DFT results

With r²SCAN, we obtain for Li3Co5O8 (R-3m) a net moment of 0.00 μB/atom. With r²SCAN, we obtain for KV5S8 (Cm) a net moment of 0.14 μB/atom. Calculations on NaBaSb (F-43m) with r²SCAN yield a net moment of 0.00 μB/atom. Calculations on GdScSb (P4/nmm) with r2SCAN+rVV10 yield a net moment of 0.16 μB/atom. With GGA-PBE, we obtain for PdCl2 (C2/m) a net moment of 0.00 μB/atom. With r²SCAN, we obtain for RhIr3Ge2Si2 (Pm) a net moment of 0.00 μB/atom. Calculations on Li3Fe6O10 (P1) with r2SCAN+U yield a net moment of 1.11 μB/atom. Calculations on AgTe2 (Pa-3) with r²SCAN yield a net moment of 0.00 μB/atom. Calculations on K4PdSn4 (P42/nmc) with GGA-PBE yield a net moment of 0.00 μB/atom. With r²SCAN, we obtain for TmMoO4Cl (C2/m) (remark: 4f moments left out) a net moment of 0.00 μB/atom. With GGA-PBE, we obtain for K3VO4 (Pmn2_1) a net moment of 0.00 μB/atom. With r2SCAN+rVV10, we obtain for K2NiI2Br2 (I4/mmm) a net moment of 0.00 μB/atom. Calculations on CsCu2F7 (P4/mmm) with r²SCAN yield a net moment of 0.00 μB/atom. Calculations on Cs3K2NaSb2 (Pmn2_1) with GGA-PBE yield a net moment of 0.00 μB/atom. With r2SCAN+rVV10, we obtain for CsPbBrCl2 (P4/mmm) a net moment of 0.00 μB/atom. With r²SCAN, we obtain for Pd5PbTe2 (I4/mmm) a net moment of 0.00 μB/atom. With r2SCAN+rVV10, we obtain for beta-ZrI2 a net moment of 0.00 μB/atom. Calculations on NiMoO3 (R3c) with r2SCAN+U yield a net moment of 0.00 μB/atom. With r2SCAN+rVV10, we obtain for PaOF3 (Cc) a net moment of 0.00 μB/atom. Calculations on LaTh2PS4 (P2_1/c) with r2SCAN+rVV10 yield a net moment of 0.00 μB/atom. Calculations on LiCuGe3Te4 (R3m) with r2SCAN+D4 yield a net moment of 0.00 μB/atom. Calculations on CaNiF5 (P-1) with r2SCAN+U yield a net moment of 0.00 μB/atom. Calculations on MnFeIn4O8 (F-43m) with r2SCAN+U (remark: the magnetic order is undecided) yield a net moment of 0.07 μB/atom. Calculations on TlLuF6 (P-6) with r2SCAN+rVV10 yield a net moment of 0.00 μB/atom. Calculations on Cr5TeI8 (C2/m) with r²SCAN yield a net moment of 0.00 μB/atom. With r²SCAN, we obtain for ScCoRhGa4 (P4/mmm) a net moment of 0.00 μB/atom. With rev-vdW-DF2, we obtain for Tl2HgS2 (Cmce) a net moment of 0.00 μB/atom. With r²SCAN, we obtain for ordered Mg0.25Zn0.75Se (I-42m) a net moment of 0.00 μB/atom. Calculations on Pb3Hg2S5 (Cmcm) with r²SCAN yield a net moment of 0.00 μB/atom. Calculations on Rb2FeTiO4 (C222_1) with r2SCAN+U yield a net moment of 0.00 μB/atom. Calculations on TlSbF6 (Fm-3m) with r²SCAN yield a net moment of 0.00 μB/atom. With r²SCAN, we obtain for LiAcTc2O6 (R-3) a net moment of 0.00 μB/atom.